First-principles data

A Hf atom (in Cl2Hf; bonded to 2 Cl, and to N of the surface) of the adsorbed product of the step HfCl3* → HfCl2* + Cl* (earlier: HfCl4 dissociates at its bond to Cl) on clean (100) surface of TiN (coverage 0.86 per nm²) was studied in r²SCAN+rVV10 (remark: the product may have lower forms), where its interatomic distance between bonded Hf and Cl atoms equals 2.40 Å, its length of the Hf-N bond to the substrate equals 1.99 Å and its height along the surface normal, measured from the adsorbate-free slab's topmost heavy atom equals 2.0 Å.